Computed values

Cu (copper) (Fm-3m), decohesion at a (111) layer of tin atoms substituting for copper, Γ_Sn = 2.01 nm⁻² (1 per 9 primitive 2D cells), cell charge q = 0, cleaved between atomic planes spaced by 2.06 Å | PBEsol on rescaled r²SCAN geometries (remark: not checked against measurements) | change in unrelaxed cleavage energy per Sn atom with respect to the pristine crystal -1.05 eV | maximum traction under rigid separation (estimated at the r2SCAN peak-traction opening) 21.6 GPa | relative change in maximum cleavage stress with respect to the pristine crystal, estimated at the separation where the r²SCAN traction peaks -9.0 %